Simulation summary

| formula | case | functional | remark | result |
|---|---|---|---|---|
| a-SiO2 (4.1 OH/nm²) bearing O-Co(C5H5)* formed by O-H* + Cp2Co → O-Co(C5H5)* + CpH | reaction Co(C5H5)* + H2 → CoH(C5H5)* + H* (with that H on an atom that held the fragment), 1.45 nm² cell | r2SCAN+rVV10 | one patch of a glass that a learned potential made; the precursor's own reaction is doubtful; the slab has a lower form | interatomic distance across the newly formed H–O bond in the relaxed product 0.99 angstrom; interatomic distance across the newly formed Co–H bond in the relaxed product 1.52 angstrom |
| bare (100) face of TiN | reaction Mo(MeCp)(CO)2(NO) → O* + C8H7MoNO2* (Mo(MeCp)(CO)2(NO) = dicarbonyl(methylcyclopentadienyl)(nitrosyl)molybdenum) at a full inhibitor layer of aniline (bound by aniline → C6H6N* + ½ H2; 4.5 per nm²), less one molecule per cell,, 1.78 nm² cell, gas at 10 Pa | transition-state theory on optB88-vdW//r2SCAN+rVV10 | not checked against measurements; from a constrained structure, not a true saddle; other bonds change too; the top may be a constrained point on the way into the layer; with estimated vibrations | log10 of the reverse rate constant in s⁻¹ at 250 °C -13.7 |
| (2×2)-O/Ru(0001) with 1/4 ML of O at hcp sites | bis(ethylcyclopentadienyl)ruthenium adsorbed on a full inhibitor layer of butanethiol (bound by BuSH → C4H9S* + ½ H2; 5.7 per nm²), less one molecule per cell,, 1.76 nm² cell, gas at 10 Pa | transition-state theory on r2SCAN+rVV10 | not checked against measurements; the reference layer relaxed to a lower form; with estimated vibrations | lg θeq for molecular adsorption at 250 °C, with no reactions considered -9.4 |
| OH-terminated a-MoO3 (4.1 OH/nm²) as a model for molybdenum native oxide | reaction O-H* + HfCl4 → O-HfCl3* + HCl at a full inhibitor layer of bis(dimethylamino)dimethylsilane (bound by SiMe2(NMe2)2 + H* → SiC4H12N* + C2H7N; 2.0 per nm²), 1.46 nm² cell | optB88-vdW//r2SCAN+rVV10 | not checked against measurements; from a constrained structure, not a true saddle; one patch of a glass that a learned potential made; the products lie above the transition state; the top may be a constrained point on the way into the layer | apparent barrier (transition state vs. separated reactants) -0.86 eV; change in transition-state energy on inhibition, inhibited minus uninhibited, most favourable site on each surface -0.20 eV |
| bare cubic TaN(100), distorted | MoO2Cl2 adsorbed on a full inhibitor layer of acetic acid (bound by AcOH → C2H3O2* + ½ H2; 5.2 per nm²), less one molecule per cell,, 1.54 nm² cell, gas at 10 Pa | transition-state theory on r2SCAN+rVV10 | not checked against measurements; its electronic state is in doubt; the ideal slab's distortion is peculiar to this cell; with estimated vibrations | lg θeq for molecular adsorption at 400 °C, with no reactions considered 0.0 |
| clean Cu(111) | reaction HfCp(NMe2)3 → Hf(C5H5)(NMe2)2* + NMe2* (HfCp(NMe2)3 = (cyclopentadienyl)tris(dimethylamido)hafnium) at a full inhibitor layer of isopropanol (bound by iPrOH → C3H7O* + ½ H2; 3.4 per nm²), less one molecule per cell,, 1.48 nm² cell, gas at 10 Pa | transition-state theory on optB88-vdW//r2SCAN+rVV10 | not checked against measurements; a lower path may exist; the inhibitors move aside, over an unknown barrier; the product can fall back, so it assumes a further step that takes 1 s; with estimated vibrations | log10 of the site-normalized net reaction rate in s⁻¹ at 150 °C, with competing channels neglected -28.2; log10 of the site-normalized net reaction rate in s⁻¹ at 250 °C, with competing channels neglected -26.1; log10 of the site-normalized net reaction rate in s⁻¹ at 350 °C, with competing channels neglected -24.6 |
| model of the native oxide film on cobalt, wurtzite CoO(0001) with bridging OH at a surface density of 5.7 nm⁻² | reaction Ru(tmm)(CO)3 → Ru(tmm)(CO)2* + CO (Ru(tmm)(CO)3 = tricarbonyl(trimethylenemethane)ruthenium) at a full inhibitor layer of (dimethylamino)trimethylsilane (bound by SiMe3(NMe2) + H* → SiC3H9* + C2H7N; 2.8 per nm²), 1.40 nm² cell, gas at 10 Pa | transition-state theory on optB88-vdW//r2SCAN+rVV10 | not checked against measurements; from a constrained structure, not a true saddle; the final products' energy is unknown; this method nearly closes the oxide's gap; with estimated vibrations | log10 of the site-normalized net reaction rate in s⁻¹ at 150 °C, with competing channels neglected -37.7; log10 of the site-normalized net reaction rate in s⁻¹ at 250 °C, with competing channels neglected -30.7; log10 of the site-normalized net reaction rate in s⁻¹ at 350 °C, with competing channels neglected -25.8 |
| bare W(110) | MoF6 adsorbed on a full inhibitor layer of ethanol (bound by EtOH → C2H5O* + ½ H2; 6.7 per nm²), less one molecule per cell,, 1.48 nm² cell, gas at 10 Pa | transition-state theory on optB88-vdW//r2SCAN+rVV10 | not checked against measurements; each molecule is taken to wait as the bound ion; the adsorbed precursor is ionized, so this holds only at about one per cell; the reference layer relaxed to a lower form; with estimated vibrations | lg θeq for molecular adsorption at 400 °C, with no reactions considered 0.0 |
| Si(110) covered by a monolayer of hydrogen (one atom bound to each uppermost Si) | reaction Si-H* + MoOCl4 → Si-MoOCl3* + HCl, 1.25 nm² cell | r2SCAN+rVV10 | - | interatomic distance across the newly formed Mo–Si bond in the relaxed product 2.77 angstrom |
| a-Al2O3 (7.2 OH/nm²) | reaction O-[C10H23Si]* + MoO2Cl2 → O-MoOCl2(O[C10H23Si])* at a full inhibitor layer of (dimethylamino)dimethyl(octyl)silane (bound by SiMe2(nOct)(NMe2) + H* → SiC10H23* + C2H7N; 2.7 per nm²), 1.11 nm² cell | r2SCAN+rVV10 | an unconfirmed saddle; one patch of a glass that a learned potential made; the slab has a lower form | partial charge of the reacting Si atom at the transition state from Bader analysis 2.98 e; partial charge of the reacting Mo atom at the transition state from Bader analysis 2.56 e |
| hydroxylated w-ZnO(0001) with 5.6 bridging OH nm⁻² | reaction O-[C3H9Si]* + MoO2Cl2 → O-MoOCl2(O[C3H9Si])* at a full inhibitor layer of (dimethylamino)trimethylsilane (bound by SiMe3(NMe2) + H* → SiC3H9* + C2H7N; 2.8 per nm²), 1.44 nm² cell, gas at 10 Pa | transition-state theory on r2SCAN+rVV10 | not checked against measurements; from a constrained structure, not a true saddle; other bonds change too; the polar slab has an unscreened field; the top may be a constrained point on the way into the layer; with estimated vibrations | Arrhenius Ea of the reaction from the adsorbed state at 400 °C 0.92 eV; log10 A (s⁻¹), reaction from the adsorbed state, 400 °C 11.2; log10 of the rate constant from the adsorbed state in s⁻¹ at 400 °C 4.3; log10 of the reverse rate constant in s⁻¹ at 400 °C -3.4; log10 of the reactive sticking coefficient at 400 °C -11.1 |
| clean Mo(110) | reaction [C6H12BO2]* + MoCl5 → Cl* + [C6H12BO2]MoCl4* at a full inhibitor layer of pinacolborane (bound by HBpin → BC6H12O2* + ½ H2; 2.6 per nm²), 1.54 nm² cell | r2SCAN+rVV10 | not checked against measurements | reaction energy with the products still adsorbed, referenced to the separated reactants -3.14 eV |
| a-HfO2 (6.7 OH/nm²) | reaction O-H* + Hf(NMe2)4 → O-Hf(NMe2)3* + HNMe2 (Hf(NMe2)4 = tetrakis(dimethylamido)hafnium) at a full inhibitor layer of butanoic acid (bound by nPrCOOH + OH* → C4H7O2* + H2O; 5.0 per nm²), less one molecule per cell,, 1.19 nm² cell, gas at 10 Pa | transition-state theory on rev-vdW-DF2//r2SCAN+rVV10 | not checked against measurements; a surface atom is drawn up, over an unknown barrier; an unconfirmed saddle; one patch of a glass that a learned potential made; the top may be a constrained point on the way into the layer; with estimated vibrations | log10 of the site-normalized net reaction rate in s⁻¹ at 150 °C, with competing channels neglected -14.1; log10 of the site-normalized net reaction rate in s⁻¹ at 250 °C, with competing channels neglected -12.6; log10 of the site-normalized net reaction rate in s⁻¹ at 350 °C, with competing channels neglected -11.5 |
| clean C54-TiSi2(001) | H2O adsorbed on a full inhibitor layer of ethanol (bound by EtOH → C2H5O* + H*; 5.1 per nm²), 1.57 nm² cell | RPBE//r2SCAN+rVV10 | r2SCAN+rVV10 missed its lab check on layers' densities and losses; the reference surface relaxed to a lower form; the slab has a lower form | molecular adsorption energy (negative if bound) 0.13 eV |
| OH/NH-covered β-Si3N4(0001), with 6.0 OH nm⁻² and 6.0 NH nm⁻² | trimethoxy(propyl)silane adsorbed, 1.50 nm² cell | transition-state theory on r2SCAN+rVV10 | not checked against measurements; the slab has a lower form | Arrhenius activation energy of molecular desorption at 250 °C 0.95 eV; log10 of the frequency factor for molecular desorption in s⁻¹ at 250 °C 19.4; log10[k_des,mol (s⁻¹)] at 150 °C 8.0; log10[k_des,mol (s⁻¹)] at 250 °C 10.2; log10[k_des,mol (s⁻¹)] at 350 °C 11.7; log10[k_des,mol (s⁻¹)] at 450 °C 12.7 |
| amorphous Ta2O5 (4.7 OH per nm²) after chemisorption of (ethylcyclopentadienyl)(pyrrolyl)ruthenium as O-Ru(EtCp)* at O-H* sites with release of pyrrole | H2 adsorbed, 1.27 nm² cell | r2SCAN+rVV10 | not checked against measurements; one patch of a glass that a learned potential made; the slab has a lower form | molecular adsorption energy (negative if bound) -0.41 eV |